monoclinic La$_{2}$Lu$_{2}$S$_{4}$TeSe (C2, no. 5)
functional: PET-OMAD-S (machine-learned potential)
remark: doubtful: the cell and its end members may not have kept one structure
ΔH$_{mix}$ relative to Lu$_{4}$S$_{4}$TeSe (C2/m) and La$_{4}$S$_{4}$TeSe (C2/m): 9.620 meV per atom